Computed values

(100) silicon substrate, originally bare with buckled dimers in a p(2×2) pattern, that has taken up 13.5 × 10¹⁴ H atoms cm⁻², recoil ejection of SiH3 from the surface, outward momentum normal to the surface imparted to the entire SiH$_{3}$ moiety, attached via 1 Si–Si bond with its Si lying 0.90 Å beneath the topmost atom, 1.18 nm² simulation cell, 0 K by PBEsol on r2SCAN geometries (remark: the same calculation in r2SCAN missed its lab check on differences between elements' cohesive energies) => energy to remove a neutral SiH$_{3}$ fragment to infinity without any relaxation 3.12 eV
AlN (wurtzite), Gd content 33.3% of cation sites, (0001) film, -2% epitaxial strain, one Al$_{32}$Gd$_{16}$N$_{48}$ SQS supercell by r2SCAN meta-GGA (remark: not checked against measurements) => ε$_{11}$^S (static, ⊥ c) 10.87, static dielectric constant along c at fixed strain 12.82
substitutional aluminum on an tungsten site in a-W$_{4}$N, arithmetic mean over sites by PBEsol on r2SCAN geometries (remark: not checked against measurements; a learned potential made the glass; sites were chosen for an easy hop of the host's atom) => binding energy to a neighboring W vacancy (positive = attractive) 0.19 eV, energy barrier for hopping into an adjacent W vacancy 0.32 eV, vacancy-assisted diffusion activation energy measured from the W self-diffusion value (difference of migration barriers, less the binding to the vacancy) -0.60 eV
N on Si's site near the interface of SiO2 on Si(001), 2.8 Å from interface 1 on the Si side by TASK (remark: one site in one model; includes a wider rearrangement of the stack; the same calculation in HSE06 missed its lab check) => (0/-1) charge transition level above the Si VBM 0.29 eV
adsorbed Si$_{2}$H$_{6}$ on clean CoSi$_{2}$(111) with a Si–Co–Si triple layer as the outermost layer, coverage 0.91 per nm², reacted: split into SiH3 (on Co) and SiH3 (on Co and Si), 1 Si-Si bond opened by rev-vdW-DF2 (remark: not checked against measurements; other products may be lower) => energy change on reactive adsorption of the gas-phase molecule (negative if exothermic) -1.95 eV
an extra Ru atom in amorphous Y2Si2O7, charge +2, mean over cells by DD-PBE0 on r2SCAN geometries (remark: not checked against measurements; a learned potential made the glass) => effective migration barrier over 10 Å, measured from the lowest site 3.31 eV
missing oxygen atom in amorphous In-Ga-Zn oxide with In, Ga and Zn in the atomic ratio 2:3:1 by DD-PBE0 (remark: a learned potential made the glass; not checked against measurements; some of its traps are shallow in r2SCAN, and may ionise in a larger cell) => σ[ε(+2/0)], site-to-site 0.41 eV, standard deviation of the (+2/0) charge transition level over sites, after any downhill hop in each charge state 0.34 eV, site-to-site standard deviation of the ε(+2/0) charge-transition level, both charge states at the same site 0.37 eV
free-standing 2H-WSe$_{2}$ monolayer with W at the Se site by dielectric-dependent range-separated hybrid r2SCAN (remark: such values missed their lab check) => acceptor level (0/-1) above E$_{v}$ 1.79 eV, acceptor level (0/-1) below E$_{c}$ 0.78 eV, ε(0/-1) − E$_{vac}$ -3.97 eV
(111) CaF$_{2}$, reaction Ca* + 2 F* + 2 CH4(g) → Ca vacancy + Ca(CH3)2(g) + 2 HF(g) at a top Ca atom (originally bonded to 7 F), surface area of 1.52 nm² per cell by r2SCAN+rVV10 (remark: this method missed its lab check on which materials etch) => net reaction energy per atom removed 12.17 eV
alpha-quartz SiO$_{2}$ in P3$_{2}$21, no. 154, K interstitial, q = +1 by r2SCAN meta-GGA => avg. Bader charge (2 O sites, 2.4 Å from defect center) -1.62 e, avg. Bader charge (2 O sites, 2.6 Å from defect center) -1.62 e, avg. Bader charge (2 O sites, 2.7 Å from defect center) -1.62 e, avg. Bader charge (2 Si sites, 3.0 Å from defect center) 3.23 e, avg. Bader charge (2 O sites, 3.1 Å from defect center) -1.62 e, avg. Bader charge (2 Si sites, 3.1 Å from defect center) 3.23 e
aqueous [Si(H2SiO4)(OH)3]⁻, tetrahedral, singlet, ligand bound by 1 O, protonated at O ×2; ligand, in any protonation state: silicate by B3LYP-D4/C-PCM with no outer waters => maximum harmonic vibrational wavenumber 3818 cm⁻¹
ZrSi2 in Cmcm, Co on Si's site, the 4c Si site whose nearest neighbor is Si at 2.39 Å by r2SCAN meta-GGA (remark: it's magnetic in only some functionals) => point-defect relaxation volume from a 216-site supercell calculation 0.2 Å³, shortest defect–Si distance 2.22 Å, displacement of the Co defect atom from its site center 0.08 Å, Q$_{Bader}$(Co), defect atom -0.94 e, on-site magnetic moment of the Co point defect, component along the net moment of the supercell 1.14 μ_B
gaseous TiCl(NMe2)⁻, doublet, anion of: chloro(dimethylamido)titanium by ωB97X-D3(BJ) (remark: a ground state's spin is unsure) => Ti Hirshfeld charge -0.18 e, Cl Hirshfeld charge -0.40 e, partial charge of the N(CH₃)₂ ligand by Hirshfeld partitioning -0.42 e, Hirshfeld spin population on the Ti atom 1.04, Hirshfeld spin population on the Cl atom 0.00, Hirshfeld spin pop. on NMe2 -0.04
P-doped amorphous SiO2 (PSG) with eight Si atoms for every P atom (simulation cell Si$_{32}$P$_{4}$O$_{74}$), one H2 molecule, at one cell's limiting aperture, a ring window of 7 Si, 1 P and 8 O atoms, centered 2.16 Å from the closest atom of the undeformed glass, nearest contact H–O 2.18 Å by r2SCAN+rVV10 (remark: the glass is a bond-switching model) => diffusion jump length λ 7.5 Å, maximum net host-atom displacement Δr$_{max}$ for the jump 0.1 Å, migration energy E$_{m}$ for that individual jump from its shallower side, computed with coarser settings 0.41 eV, saddle-point energy of that single hop relative to its lower-energy endpoint (lower-precision settings) 0.46 eV
amorphous In-Ga-Zn-O (In:Ga:Zn = 5:1:3), In atom (bonded to 4 O; to 5 O without the defect; 3.86 Å from the defect) at an O vacancy holding one H (charge -1; as H on metal; the missing O was bonded to 3 In and 1 Zn; nearest metals In at 1.9 Å, Zn at 2.3 Å, In at 2.3 Å, In at 2.5 Å and In at 3.7 Å) by r2SCAN meta-GGA (remark: not checked against measurements; a learned potential made the glass; it may ionize in a larger cell; metals trap two of the electrons, and in HSE06 such forms are almost never as stable as charge +1; without the cell's charged background, about 0.2 eV higher per unit of positive charge; with the core hole its sign may differ) => In 1s binding energy shift in the initial-state approximation, relative to the In mean in the pristine film 0.45 eV, ΔE$_{B}$(In 1s, initial state) with respect to the same site in the defect-free cell -0.10 eV
(B, Ta) co-doped rutile TiO$_{2}$ with 1 B and 1 Ta on Ti sites in 8 formula units, most stable ordering identified (P1), optimized at zero stress, undistorted rutile axes labeled so that a ≤ b by DFT-LDA (remark: the same calculation in PBEsol on the r2SCAN+rVV10 structure missed its lab check) => ion-clamped dielectric constant in the a direction 6.23, optical dielectric constant along the b axis 6.41, ε^∞_cc 7.30
H/Mo(110) at a coverage of 3.6 atoms/nm², recoil ejection of Mo from the surface, kick along the outward normal to the Mo atom, which has 10 Mo-Mo and 1 Mo-H bonds to the surface and lies 1.07 Å below the highest atom, 0.84 nm² cell at 0 K by r2SCAN meta-GGA => mean length of its Mo-Mo bonds to the surface (before the kick) 2.86 Å, length of the Mo-H bond anchoring it to the surface prior to recoil 2.02 Å, q(Mo) of the kicked atom (Bader partitioning, before recoil) 0.08 e, mean Bader charge on the bonded H neighbors before the kick -0.45 e, mean Bader charge on the bonded Mo neighbors before the kick 0.05 e
InGaZnO$_{4}$ in the amorphous phase, Ga atom (bonded to 4 O; 2.25 Å from the defect) at an O vacancy (charge 0; the missing O was bonded to 1 In, 2 Ga and 1 Zn; nearest metals In at 1.6 Å, Zn at 2.0 Å, Ga at 2.3 Å, Ga at 2.5 Å and Ga at 2.8 Å) by r2SCAN meta-GGA (remark: not checked against measurements; a learned potential made the glass; with the core hole its sign may differ) => Ga 1s binding energy shift in the initial-state approximation, relative to the Ga mean in the pristine film 0.41 eV, ΔE$_{B}$(Ga 1s, initial state) with respect to the same site in the defect-free cell 0.27 eV
an isolated pair of neutral Te and Hf atoms, lowest electronic state found, relative to the separate atoms by scalar-relativistic LDA (remark: not checked against measurements) => interaction potential at an internuclear distance of 0.4 Å 8180.3 eV, interaction potential at an internuclear distance of 0.45 Å 5627.2 eV, interaction potential at an internuclear distance of 0.5 Å 3993.8 eV, interaction potential at an internuclear distance of 0.6 Å 2165.4 eV, interaction potential at an internuclear distance of 0.7 Å 1234.3 eV, interaction potential at an internuclear distance of 0.8 Å 725.3 eV
the reaction SiCl2SiCl3* → SiCl3* + SiCl2* on Si-terminated tetragonal MoSi2(112) precovered with 7.3 N per nm², 1.24 nm² cell by harmonic transition-state theory on rev-vdW-DF2 (remark: this method missed its lab check on clean surfaces' barriers; the surface itself rearranges; the layer has a lower arrangement that the search missed; may include a further rebuilding of the surface; a lower path, on which other bonds change too, may exist) => log10 of the rate constant of the forward reaction in s⁻¹ at 200 °C -2.4, log10 of the rate constant of the forward reaction in s⁻¹ at 300 °C 0.2, log10 of the rate constant of the forward reaction in s⁻¹ at 400 °C 2.1
amorphous Al2O3 with 7.2 OH per nm², reaction O-H* + Mo(NtBu)2(NMe2)2 → O-Mo(NtBu)2(NMe2)* + HNMe2 (Mo(NtBu)2(NMe2)2 = bis(tert-butylimido)bis(dimethylamido)molybdenum) at a full inhibitor layer of (dimethylamino)trimethylsilane (bound by SiMe3(NMe2) + H* → SiC3H9* + C2H7N; 2.7 per nm²), less one molecule per cell,, 1.11 nm² cell by ωB97M-V//r2SCAN+rVV10 (remark: not checked against measurements; a surface atom is drawn up, over an unknown barrier; one patch of a glass that a learned potential made; the slab has a lower form) => reaction energy from the separated reactants to the adsorbed products -1.39 eV, overall energy change of reaction from isolated reactants to isolated products -0.99 eV
substitutional N at the O site in a-InGaZnO with In:Ga:Zn = 3:1:1, at an O site with original bond lengths of 1.85 and 1.95 Å (Ga–O) and 2.16 Å (In–O), E$_{F}$ at the CBM, relative to ½N$_{2}$ and ½O$_{2}$ by HSE06 (relaxed in HSE06) (remark: a learned potential made the glass; not checked against measurements, and a related check on crystals missed; one site in one model) => E$_{form}$, charge state +1 4.27 eV, E$_{form}$, charge state 0 4.29 eV, E$_{form}$, charge state -1 4.49 eV
amorphous In-Ga-Zn oxide (In:Ga:Zn = 1:3:2), Ga atom (bonded to 4 O; 2.84 Å from the defect) at interstitial H (charge -1; as H on metal; nearest metals Zn at 1.7 Å, Zn at 1.7 Å, Ga at 2.8 Å, Ga at 3.0 Å and Ga at 3.4 Å) by HSE06 on r2SCAN geometries (remark: such values missed their lab check; a learned potential made the glass; usually not the lowest form at this charge) => gallium-71 quadrupolar coupling C_Q -17.9 MHz
a-GaZnO (Ga:Zn = 1:1), Ga atom (neighbours O at 1.77, 1.87, 1.89 and 1.93 Å; nearest metal Ga at 2.79 Å; 2.26 Å from the defect) at an O vacancy (charge +1; the missing O was bonded to 2 Ga and 1 Zn; nearest metals Zn at 1.9 Å, Ga at 2.1 Å, Ga at 2.3 Å, Ga at 3.2 Å and Zn at 3.2 Å) by HSE06 on r2SCAN geometries (remark: a learned potential made the glass; it may ionize in a larger cell; this form is never the stable one in HSE06) => integrated s spin density within the atom's PAW sphere 0.005 electrons, n$_{p}$↑ − n$_{p}$↓ within the atomic PAW sphere 0.002 electrons, d component of the site-projected spin magnetisation (PAW sphere) 0.004 electrons